| Compound | System | Method | Remark | Adsorption energy relative to that on the clean surface (positive = destabilized) [eV] |
|---|---|---|---|---|
| RuCl4 adsorbed on Ru(0001) already carrying 15.7 Zn adatoms per square nanometre | simulation cell of 1.02 nm² in the surface plane | r²SCAN+rVV10//rev-vdW-DF2 | the same calculation in rev-vdW-DF2 missed its lab check on clean surfaces; it may split as it lands; may be bound too weakly, as this method favours another spin | 2.32 |
| Al(CH3)2_ad on the Al3Sc(111) facet terminated by both Al and Sc and already bearing Br adatoms at an areal density of 8.6 nm⁻² | simulation cell of 1.16 nm² in the surface plane | rev-vdW-DF2 | this method missed its lab check on clean surfaces; the layer rearranges into a higher form than its reference, and a lower one may exist; an adsorbed state may be short-lived; it binds differently on the clean surface | 0.34 |